Calculated properties

RPBE on r²SCAN+rVV10 geometries predicts that an isolated Cu atom on suspended graphene with a 555-777 reconstructed double vacancy (remark: the same calculation in r2SCAN+rVV10 missed its lab check) has a binding energy (at its deepest site, against the free atom, positive if bound) of 0.80 eV, an energy relative to the free atom (at the transition state for passing through) of 3.08 eV, an energy relative to an adatom on the pristine sheet (at its deepest site) of -0.90 eV and an energy relative to an adatom on the pristine sheet (at the transition state for passing through) of 2.98 eV.
DFT (r2SCAN) gives the pair formed by an off-center O_Ir substitutional defect and an interstitial H atom in iridium [Fm-3m] (108-site supercell, H–O distance 2.38 Å, no shared host neighbors, H coordinated by 3 Ir and O by 3 Ir) (remark: not checked against measurements; may include binding to the vacancy beside O) a binding energy (positive if they attract) of 0.988 eV.